Simulation summary

P_In near the HfO$_2$/In-terminated InP(001) interface, 3.6 Å into the InP from interface 1, the upper cation-terminated (001) face of InP against HfO2, at a site bonded to 4 P / DFT (r2SCAN) (remark: one site in one model; shallow levels aren't counted; includes a wider rearrangement of the stack; its depth differs with its charge) / stable defect charge at E$_F$ − E$_V$ = 0, with E$_V$ that of InP 2 e / stable charge state at the CBM of InP 0.00 e